Computed values

W₄Cr₅ in I4/mmm, (100) slab, 8.9 Å film; HSE06 hybrid DFT; work function: 3.81 eV
silver antimony sulfide in Pnma; r2SCAN meta-GGA; formation energy per atom: -0.25 eV/atom; vs lab value: AgSbS2 (phase not stated): formation enthalpy -103 kJ/mol, or -0.267 eV/atom (298 K, EMF)
Ga₇P₂As₅ in Cm, neutral antisite As on the P sublattice (site 2 of 2), 28-atom cell; HSE06 hybrid DFT; calculated largest E_g near the Fermi energy: 1.714 eV; calculated E_LUMO − E_HOMO: 1.714 eV
Ti₃VO₆ in R3; OFR2; net magnetization: 0.10 μB/atom
Ca₃Ir₄Ge₄ in I4̄3m, neutral B interstitial, 33-atom cell; SG4; density of electronic states g(E) within roughly 0.4 eV on either side of the Fermi level: 0.340 states/eV per atom
ordered Sb₂S₁.₅Te₁.₅ in P2/m, nanosheet, 1 layer; TPSS; E_vac − E_VBM: 4.96 eV
Sr₂CaCu₂ in P4/mbm, Cd replacing Ca, 1 in 6; N12; substitution energy: -0.27 eV
strontium metatantalate in P3̄1m; HSE06 hybrid DFT; calculated direct band gap: 6.102 eV; vs lab value: SrTa2O6 (orthorhombic, Pnma): band gap 4.4 eV
Zr₃ON in R3c; MACE-MPA-0 (machine-learned potential); formation energy per atom: -1.80 eV/atom
Sc₃PdPt₂Sn₃ in P6̄2m; WC; density of electronic states g(E) within roughly 0.4 eV on either side of the Fermi level: 0.382 states/eV per atom
Rb3KZn2Ge2 in Pm, Ba substituting for Rb (site 3 of 3), 1 in 12; MS-PBEl (remark: doubtful); net spin magnetization integrated over the cell: 0.232 μB; largest single-site spin moment (m_max): 0.007 μB
MnPd3 in P63/mmc, neutral Pd vacancy, 24-atom cell; HSE06 hybrid DFT; density of electronic states g(E) within roughly 0.4 eV on either side of the Fermi level: 0.436 states/eV per atom; spin polarization P close to the Fermi level: -41.56 %; net spin magnetization integrated over the cell: 30.15 μB; largest single-site spin moment (m_max): 4.491 μB
SiBiTe₃ in R3̄, nanosheet, 3 layers; r2SCAN+D3(BJ); harmonic mean of the directional hole effective masses: 0.789 m0
Pb₃Se₂Te in P2/m, neutral missing Te atom, 24-atom cell; HSE06 hybrid DFT; calculated largest E_g near the Fermi energy: 0.494 eV; calculated E_LUMO − E_HOMO: 0.194 eV
Hf₈CN₄ in R3̄m, O replacing N (site 2 of 2), 1 in 8; HSE06 hybrid DFT; density of electronic states g(E) within roughly 0.4 eV on either side of the Fermi level: 0.356 states/eV per atom
Cu2PSe4 in I-42m, (101) surface, 4.8 Å film; r2SCAN meta-GGA; surface energy γ: 0.24 J m-2